Simulation summary

tetragonal magnesium titanate [I4/mcm, tetragonal]; HSE; calculated band gap Eg: 3.7 eV; vs experiment: MgTiO3 (R-3): band gap = 3.7 eV (298 K)
orthorhombic In2GaSe3 [Immm, orthorhombic]; PET-MAD-S 1.6 (machine-learned potential); GH: 22.72 GPa; VRH-averaged elastic modulus E: 58.39 GPa; Poisson's ratio (Hill): 0.285; longitudinal sound speed in the polycrystalline material: 3.488 km/s; shear sound speed (polycrystalline): 1.912 km/s; Debye temperature derived from elastic moduli: 220.4 K